Simulation summary

According to a tunnelling model on r2SCAN (VASP, relaxed), Sb for Ge in plane 4 (site 1, with 4 Ge as neighbours) at a contact of amorphous Ti0.50Ge0.50 on Ge, sample 2 has a base-10 logarithm of the contact resistivity in Ω·cm² of -9.63.
According to RPA (VASP), a +3%-strained titanium (0001) surface with adsorbed O atoms has an adsorption energy of atomic oxygen at 1/4 monolayer coverage of -6.03 eV.
At the LDA (SIESTA, on a learned potential's structure, single-ζ) level, a (11-23) grain boundary in Ru with its tight atom taken out shows a RA product of 0.7093 fΩ m².
According to r2SCAN (our DFT code, unrelaxed), an amorphous Ti₀.₅₀Si₀.₅₀ contact on Si (sample 1) with Al in place of the Si atom at site 7 in the film (adjacent to 6 Ti and 2 Si) has a segregation energy relative to the bulk of -0.828 eV and an electron barrier height shift of 0.0165 eV.
At the a tunnelling model on r2SCAN (VASP, unrelaxed) level, Se for Ge in plane 1 (site 6, with 3 Ti, 3 Ge and 2 Si as neighbours) at a contact of amorphous Ti0.50(Si,Ge)0.50 on Si0.5Ge0.5, wide sample 3 shows a base-10 logarithm of the contact resistivity in Ω·cm² of -9.14.
According to r2SCAN (VASP, relaxed, k points: 4, spin orbit: False), the In-for-Si substitution in layer 1 of a-Ti₀.₅₀Si₀.₅₀/Si interface sample 10 (site 1, NN: 1 Ti + 4 Si) has a segregation energy relative to the bulk of -0.84 eV, an electron barrier height shift of 0.104 eV and an excess volume introduced by the dopant of 9.36 Å³.
At the r2SCAN (VASP, on a learned potential's structure) level, the boron jump along the Si²⁺–O–Si⁴⁺ bridge (across 21, Si–O–Si angle of 150°) with germanium substituted for its Si⁴⁺ at the -1.2% strained SiO₂/Si(001) interface (model B) shows a net energy change on hopping of -0.425 eV and a diffusion barrier of 0.232 eV.
At the OrbMol (a learned potential, on PBE0 structures) level, the HF + F₂(HO)Si-OCH₃ reaction shows an activation energy of 0.525 eV and a ΔE of -0.265 eV.
At the DFT-HSE06 level, the Si⁰→Si²⁺→O migration step of As in the Si(111)/SiO₂ interface structure (entry 8 of model A, with Si–Si = 2.41 Å and ∠(Si–O–Si) = 130°) shows a formation energy referenced to the atom in crystalline Si of 1.56 eV, a net energy change on hopping of 1.21 eV and a diffusion barrier of 1.54 eV.
At the OrbMol (a learned potential, on PBE0 structures) level, the pathway for Si(OH)₂ insertion into the H₃Si-OH bond shows a well depth of the reactant complex of 16.64 kJ/mol, an insertion barrier ΔE‡ of 45.95 kJ/mol and a ΔE_rxn of -137.34 kJ/mol.
According to the mean of r2SCAN and BEEF-vdW, oxygen on Sc(0001) has an adsorption energy of atomic oxygen at 1/4 monolayer coverage of -6.50 eV, a differential O adsorption energy from 1/4 to 1/2 ML of -6.46 eV, a differential adsorption energy of oxygen on going from 1/2 to 1 monolayer of -6.43 eV, a change in work function at a coverage of 1/4 monolayer of 0.053 eV, an O–surface stretching frequency at 1/4 ML of 283 1/cm and an energy change on swapping the surface and subsurface layers under oxygen of 0.00 eV/atom.
According to PET-MAD (a learned potential), the Si⁰ → Si²⁺ → O hop of H in Si(001)/SiO₂ interface model B (entry 20, d_Si-Si = 2.36 Å, θ_Si-O-Si = 142°, q = +1) has a formation energy relative to the equally charged host, with the atom's chemical potential taken in crystalline Si of -0.412 eV, a net energy change on hopping of 0.322 eV and a diffusion barrier of 1.65 eV.
According to DFT-HSE06, Cu hopping along Si⁰-Si³⁺-S(for O) at a Si(111)/SiO2 interface, model E (entry 33: Si-Si 2.43 Å, Si-O-Si 131°) has a net energy change on hopping of -0.317 eV and a diffusion barrier of 0.0393 eV.
At the r2SCAN (VASP, relaxed) level, S for Ge in plane 1 (site 2, with 2 Ge and 2 Si as neighbours) at a contact of amorphous Ti0.50(Si,Ge)0.50 on Si0.5Ge0.5, sample 7 shows a segregation energy relative to the bulk of -0.834 eV, an electron barrier height shift of -0.423 eV and an excess volume introduced by the dopant of 2.77 Å³.
At the LDA (CP2K, unrelaxed, basis: double-ζ polarised) level, a (101̄3) grain boundary in ruthenium with sulfur replacing the host atom at the compressed site shows a RA product of 0.5277 fΩ m².
At the HSE06 (VASP, on relaxed structures, arrangements: 3) level, the Ge(Si2+ site)-O-C(Si3+ site) migration pathway of boron in Si(001)/SiO₂ interface structure B (strain -1.2%, across #19, Si-O-Si = 148 deg) shows a formation energy referenced to the atom in crystalline Si of 2.16 eV and a net energy change on hopping of -1.09 eV.
At the r2SCAN (CP2K, on a learned potential's structure) level, a Σ7(123) molybdenum grain boundary containing an interstitial carbon impurity at site 1 shows a RA product of 0.849 fΩ m².
At the PET-MAD (a learned potential) level, a +3%-strained platinum (111) surface with adsorbed O atoms shows an adsorption energy of atomic oxygen at 1/4 monolayer coverage of -2.34 eV, a differential O adsorption energy from 1/4 to 1/2 ML of -1.75 eV, a differential adsorption energy of oxygen on going from 1/2 to 1 monolayer of -0.788 eV and an O–surface stretching frequency at 1/4 ML of 414 1/cm.
At the DFT-r2SCAN level, a (20-21) grain boundary in Ru with O in hole 1 shows an E_seg per defect of -1.24 eV, a grain boundary energy per unit area of 0.186 J/m2, a grain boundary excess volume of 0.386 Å and a RA product of 0.823 fΩ m².
According to HSE06 with spin–orbit coupling (our DFT code), sample 7 of the contact of amorphous Ti₀.₅₀(Si,Ge)0.50 on Si₀.₅Ge₀.₅ with Ge replaced by As at plane 1, site 2 (2 Ge and 2 Si neighbours) has a segregation energy relative to the bulk of -0.697 eV and an electron barrier height shift of -0.478 eV.
According to r2SCAN (our DFT code, relaxing), a 4-fold supercell of the Σ11(113) copper grain boundary with carbon in interstice 2 and sulfur replacing the host atom at the spacious site has an E_seg per defect of -0.34 eV, a grain boundary energy per unit area of 0.0981 J/m2 and a grain boundary excess volume of 0.600 Å.
According to BEEF-vdW (Quantum ESPRESSO, free layers: 2, layers: 4), O/Pd/Pd/Nb(110) at +2% strain has an adsorption energy of atomic oxygen at 1/4 monolayer coverage of -1.13 eV, a differential O adsorption energy from 1/4 to 1/2 ML of -0.727 eV and a differential adsorption energy of oxygen on going from 1/2 to 1 monolayer of 0.206 eV.
At the r2SCAN (our DFT code, unrelaxed) level, B for Si in plane 3 (site 1, with 4 Si as neighbours) at a contact of amorphous Ti0.50Si0.50 on Si, sample 16 shows a segregation energy relative to the bulk of -0.48 eV and an electron barrier height shift of 0.374 eV.
At the PET-MAD (a learned potential) level, gallium diffusion via Si⁰–Si²⁺–O at the -1.2% strained Si(110)/SiO₂ interface (model A, entry 2, d(Si–Si) = 2.34 Å, ∠Si–O–Si = 128°) shows a net energy change on hopping of 0.343 eV and a diffusion barrier of 1.20 eV.